Simulation summary

Within r2SCAN+rVV10, paraelectric antimony sulfoiodide is found to have a stiffness coefficient c44 of 22.1 GPa, a stiffness coefficient c55 of 6.1 GPa and a stiffness coefficient c66 of 9.1 GPa.